| compound | system | theory | remark | highest occupied state of the slab's upper half relative to the vacuum level [eV] | lowest unoccupied eigenvalue of the upper half of the slab, aligned to the vacuum level [eV] |
|---|---|---|---|---|---|
| initially bare GaAs(110), after adsorbing 6.7 HCl per nm² | 1.35 nm² cell | r2SCAN+rVV10 | a rebuilt layer, which a real surface needn't reach; this method missed its lab check on level shifts | -4.76 | -3.10 |